In₃ScN₄ [P4̄3m], on the lattice of Y3ScN4; DFT-HSE06; calculated band gap: 1.44 eV
Hf₅Nb₃C₈ [P4mm]; DFT-r2SCAN (remark: doubtful: it includes the strain energy of another functional's geometry); relative energy taking the P4/mmm atomic ordering with 17% unlike-species pairs as zero: -4.980 meV/atom